Simulation summary

Compound, Symmetry, System, Functional, Remark, Electronic DOS in a window of about ±0.4 eV centered on the Fermi energy [states/eV per atom]
Au12Ge, #204, "palladium-on-gold substitution, 1 in every 24 substituted", MS-B86bl, doubtful, 0.361